DFT results

| compound | symmetry | theory | heat of formation [eV atom⁻¹] |
|---|---|---|---|
| Ho2OsAl3 | P6_3/mmc, No. 194 | DFT-r2SCAN | -0.67 |